DFT results

We ran r²SCAN on Sr3Ga2Si2 (space group Immm) and found that its mean Bader charge (Sr) is 1.33 e, its mean Bader charge (Ga) is -0.57 e and its mean Bader charge (Si) is -1.42 e. When Fe3CoGa (space group Cm) is calculated with r²SCAN, the mean Bader charge (Fe) is 0.09 e, the mean Bader charge (Co) is -0.25 e and the mean Bader charge (Ga) is -0.02 e. When CsAg2AtCl2 (space group P2_1/m) is calculated with r2SCAN+rVV10, the mean Bader charge (Cs) is 0.86 e, the mean Bader charge (Ag) is 0.37 e, the mean Bader charge (At) is -0.21 e and the mean Bader charge (Cl) is -0.69 e. When Rh5PdSn3 (space group P63/mcm) is calculated with r²SCAN, the mean Bader charge (Rh) is -0.45 e, the mean Bader charge (Pd) is -0.23 e and the mean Bader charge (Sn) is 0.82 e. When TlSbP2S6 (space group P21) is calculated with r2SCAN+rVV10, the mean Bader charge (Tl) is 0.68 e, the mean Bader charge (Sb) is 1.32 e, the mean Bader charge (P) is 1.37 e and the mean Bader charge (S) is -0.79 e. When C23H15NO (space group P-1) is calculated with r2SCAN+rVV10, the mean Bader charge (C) is 0.06 e, the mean Bader charge (H) is 0.07 e, the mean Bader charge (O) is -1.18 e and the mean Bader charge (N) is -1.22 e. When CaZn2AlSi (space group I-4m2) is calculated with r²SCAN, the mean Bader charge (Ca) is 1.38 e, the mean Bader charge (Zn) is -0.76 e, the mean Bader charge (Al) is 1.03 e and the mean Bader charge (Si) is -0.89 e. When Na2FeRuO6 (space group P2_1/c) is calculated with r2SCAN+U, the mean Bader charge (Na) is 0.89 e, the mean Bader charge (Fe) is 1.95 e, the mean Bader charge (Ru) is 2.39 e and the mean Bader charge (O) is -1.02 e. When Ir2ZnB2 (space group I4/mmm) is calculated with r²SCAN, the mean Bader charge (Ir) is -0.66 e, the mean Bader charge (Zn) is 0.46 e and the mean Bader charge (B) is 0.44 e. When BaSr9Ca2 (space group P4/mmm) is calculated with r²SCAN, the mean Bader charge (Ba) is 0.46 e, the mean Bader charge (Sr) is 0.23 e and the mean Bader charge (Ca) is -1.28 e. We ran r²SCAN on MnPt3Ga (space group C2/c) and found that its mean Bader charge (Mn) is 1.05 e, its mean Bader charge (Pt) is -0.63 e and its mean Bader charge (Ga) is 0.84 e. When Mn5Al (space group Cmmm) is calculated with r²SCAN, the mean Bader charge (Mn) is -0.04 e and the mean Bader charge (Al) is 0.18 e. We ran r²SCAN on RhZnAl4 (space group I4_1/amd) and found that its mean Bader charge (Rh) is -4.05 e, its mean Bader charge (Zn) is -2.19 e and its mean Bader charge (Al) is 1.56 e. We ran r2SCAN+rVV10 on Ba3Bi2 (space group I-42d) and found that its mean Bader charge (Ba) is 1.22 e and its mean Bader charge (Bi) is -1.84 e. When Y5Ir2Ag (space group I4/mcm) is calculated with r²SCAN, the mean Bader charge (Y) is 1.44 e, the mean Bader charge (Ir) is -2.59 e and the mean Bader charge (Ag) is -2.02 e. When La11V4O26 (space group P-1) is calculated with r2SCAN+U, the mean Bader charge (La) is 2.17 e, the mean Bader charge (V) is 2.21 e and the mean Bader charge (O) is -1.26 e. We ran r²SCAN on Y2WO6 (space group P4_2/mnm) and found that its mean Bader charge (Y) is 2.28 e, its mean Bader charge (W) is 3.20 e and its mean Bader charge (O) is -1.29 e. When TaCu2Zn (space group P4/mmm) is calculated with r²SCAN, the mean Bader charge (Ta) is 0.78 e, the mean Bader charge (Cu) is -0.46 e and the mean Bader charge (Zn) is 0.14 e. When alpha-VO(SO4) (space group P4/n) is calculated with r2SCAN+U+rVV10, the mean Bader charge (V) is 2.20 e, the mean Bader charge (S) is 4.12 e and the mean Bader charge (O) is -1.26 e. When Hf4PtGe (space group P4/mcc) is calculated with r²SCAN, the mean Bader charge (Hf) is 0.92 e, the mean Bader charge (Pt) is -2.03 e and the mean Bader charge (Ge) is -1.66 e. We ran r2SCAN+rVV10 on BaRhBiSb (space group Cmcm) and found that its mean Bader charge (Ba) is 1.26 e, its mean Bader charge (Rh) is -0.73 e, its mean Bader charge (Bi) is -0.55 e and its mean Bader charge (Sb) is 0.03 e. We ran r2SCAN+rVV10 on C11H8FeN4O7 (space group P-1) and found that its mean Bader charge (Fe) is 1.65 e, its mean Bader charge (C) is 0.66 e, its mean Bader charge (O) is -1.24 e, its mean Bader charge (N) is -1.34 e and its mean Bader charge (H) is 0.64 e. We ran r²SCAN on Y8CoAu2 (space group C2/m) and found that its mean Bader charge (Y) is 1.15 e, its mean Bader charge (Co) is -3.12 e and its mean Bader charge (Au) is -3.04 e. When C5H5BrClN (space group Pca2_1) is calculated with r2SCAN+rVV10, the mean Bader charge (C) is 0.21 e, the mean Bader charge (H) is 0.21 e, the mean Bader charge (N) is -1.37 e, the mean Bader charge (Br) is 0.04 e and the mean Bader charge (Cl) is -0.75 e. When Ga(SH)S (space group Pna2_1) is calculated with r²SCAN, the mean Bader charge (Ga) is 1.32 e, the mean Bader charge (H) is 0.09 e and the mean Bader charge (S) is -0.70 e. When C12H21NO4 (space group P1) is calculated with r2SCAN+rVV10, the mean Bader charge (C) is 0.42 e, the mean Bader charge (H) is 0.05 e, the mean Bader charge (O) is -1.19 e and the mean Bader charge (N) is -1.30 e. We ran r²SCAN on Hf2TaZn6 (space group P6/mmm) and found that its mean Bader charge (Hf) is 1.32 e, its mean Bader charge (Ta) is 0.86 e and its mean Bader charge (Zn) is -0.58 e. We ran r²SCAN on 3c-Fe7Se8 and found that its mean Bader charge (Fe) is 1.00 e and its mean Bader charge (Se) is -0.87 e. We ran r²SCAN on NbFe4Ir (space group F-43m) and found that its mean Bader charge (Nb) is 1.27 e, its mean Bader charge (Fe) is -0.02 e and its mean Bader charge (Ir) is -1.18 e. When SrAg2ZnIn (space group Imm2) is calculated with r²SCAN, the mean Bader charge (Sr) is 1.42 e, the mean Bader charge (Ag) is -0.55 e, the mean Bader charge (Zn) is -0.24 e and the mean Bader charge (In) is -0.08 e. We ran r²SCAN on CeZr2N4 (space group R-3m) and found that its mean Bader charge (Ce) is 1.99 e, its mean Bader charge (Zr) is 2.34 e and its mean Bader charge (N) is -1.67 e. When YMo2Fe2 (space group I4/mmm) is calculated with r²SCAN, the mean Bader charge (Y) is 1.67 e, the mean Bader charge (Mo) is 0.02 e and the mean Bader charge (Fe) is -0.86 e.